According to r2SCAN, Sc5CoAu2 (No. 55) has a volume-normalised absorption cross-section of a small spherical particle in water over 400–700 nm of 17 μm²/μm³ and a volume-normalised absorption cross-section of a small spherical particle in water over 700–1350 nm of 6.3 μm²/μm³.